[mBEEF] Co2PtSc (P4/mmm), under 10 GPa pressure: total magnetic moment per atom = 0.7 μ_B/atom
[DFT-LDA] AgNi3Co2 (P4/mmm), +0.75% equibiaxial strain in (001): total magnetic moment per atom = 0.9 μ_B/atom